Simulation summary

Mg2ZrTiO6 (C2/m) | DFT-PBEsol | orientationally averaged effective hole mass (harmonic average) 1.053 m0 | arithmetic mean of the Voigt and Reuss shear moduli 88.22 GPa | E_Hill 229.3 GPa | polycrystalline Poisson's ratio ν (Hill average) 0.300 | polycrystalline P-wave velocity 8.452 km s⁻¹
ZrAgZn2 (F-43m) | DFT-r2SCAN | near-Fermi-level density of states (DOS, window half-width ≈ 0.2 eV) 0.349 states/eV per atom | Fermi-surface average of vF 6.688 10⁵ m/s | ħω_p (directional average) 5.124 eV | mean ρ0 × λ over crystal directions 13.10 10⁻¹⁶ Ω m²